According to PBE0-D3(BJ)//ωB97X-D3(BJ), the gas-phase reaction Hf(CH3)2Cp2 + cyclo[OSiH2OSiH2OSiH2OSiH2] → Hf(OSiH2OSiH2OSiH2OSiH2(cyclo[CHCHCHCHCH]))(CH3)2Cp (second reactant: a molecular model of a siloxane ring of four Si; surface modeled: silica) (remark: not checked against measurements; another of the model's groups binds in the highest saddle, which may lie too low) has an enthalpy of the singlet transition state relative to the separated reactants at 298 K of 145.0 kJ mol⁻¹.

According to HSE06 band edges on the r2SCAN+rVV10 line-up, a wurtzite-phase Al₀.₆₇Sc₀.₃₃N(0001) layer between two molybdenum (110) contacts held at the same potential (8 cation planes thick, ordered alloy with zigzag chains of the rarer cation, bcc Mo strained to fit the film, single domain, with 1/3 F added for each outermost cation at its top interface, polarized toward the top interface) (remark: this method missed its lab check) has an n-type Schottky barrier with polarisation pointing away from the interface of 1.35 eV, an electron barrier height for polarization directed toward the interface of 1.71 eV, a Φp (P pointing away from the interface) of 2.89 eV and a Schottky barrier for holes ΦBp (P toward the contact) of 2.52 eV.